Formula  Symmetry  System  Method  Remark  Result
CoMo  #221  -  GGA-PBE  not the ground state  mean atomic volume 13.5 Å3/atom
HfNi2Si2  #139  ε_biax = +2% in the (100) plane  PET-MAD-S 1.6 (machine-learned potential)  -  E_strained − E_unstrained 8.525 meV/atom; average in-plane stress (tensile positive) 4.859 GPa